DFT results

crystal, symmetry, system, functional, remark, result, measured
PtPd2Au, P4/mmm, "(001) biaxial strain, ε = +3%", r2SCAN, -, a-axis length 2.894 Å; unit-cell edge length c 7.537 Å; density ρ 15.91 g/cm³; ⟨dNN⟩ 2.765 Å; shortest Pd–neighbor distance in the first coordination shell 2.747 Å; distance from Pd to its farthest first-shell neighbor 2.894 Å, -
MnGaAl3, Imma, "(001) biaxial strain, ε = +1.5%", PBEsol, -, a-axis length 4.958 Å; lattice constant b 9.784 Å; unit-cell edge length c 6.405 Å; density ρ 4.396 g/cm³; ⟨dNN⟩ 2.450 Å; shortest Al–neighbor distance in the first coordination shell 2.438 Å, -
Ru4Rh2NiAl7, C2/m, at 6 GPa, r2SCAN, -, a-axis length 12.45 Å; lattice constant b 4.153 Å; unit-cell edge length c 8.805 Å; density ρ 8.037 g/cm³; ⟨dNN⟩ 2.517 Å; shortest Ru–neighbor distance in the first coordination shell 2.507 Å, -
NaLi3Au4Br8, R-3m, +1.2% biaxial strain in the (0001) plane, HSE06, -, a-axis length 8.532 Å; unit-cell edge length c 22.81 Å; density ρ 5.097 g/cm³; ⟨dNN⟩ 2.510 Å; shortest Li–neighbor distance in the first coordination shell 2.776 Å; distance from Li to its farthest first-shell neighbor 2.830 Å, -
MgGa, C2/m, -, r2SCAN, -, a-axis length 10.42 Å; lattice constant b 3.157 Å; unit-cell edge length c 4.823 Å; density ρ 4.132 g/cm³; ⟨dNN⟩ 2.845 Å; lattice angle β of the conventional cell 107.7 °, -
F (fluorine), P2_1/c, -, rev-vdW-DF2, doubtful, a-axis length 3.747 Å; lattice constant b 3.271 Å; unit-cell edge length c 5.782 Å; density ρ 2.072 g/cm³; ⟨dNN⟩ 1.423 Å, F2 (solid): density 1.9 g/cm³
GaAl2BN4, Imm2, -, r2SCAN, -, a-axis length 2.960 Å; lattice constant b 10.37 Å; unit-cell edge length c 5.208 Å; density ρ 3.956 g/cm³; ⟨dNN⟩ 1.687 Å, -
BaMg2Au2, I4/mmm, -, r2SCAN, -, a-axis length 4.461 Å; unit-cell edge length c 12.66 Å; density ρ 7.645 g/cm³; ⟨dNN⟩ 2.913 Å; shortest Au–neighbor distance in the first coordination shell 2.765 Å; distance from Au to its farthest first-shell neighbor 3.060 Å, -